Calculated properties

Within r2SCAN, the substitutional Mg-S pair (both on Cu sites) in cubic copper (Cu) [Fm-3m, No. 225] (108-site supercell, 2.63 Å apart, on lattice sites 2.53 Å apart, sharing 4 host neighbours) is found to have a change in the relaxation volume on pairing of 0.7 Å³, a largest displacement of a host atom of 0.12 Å, a Bader charge of Mg of 1.54 e, a shortest Mg-Cu distance of 2.59 Å, a displacement of Mg off the lattice site of 0.04 Å and a Bader charge of S of -0.85 e.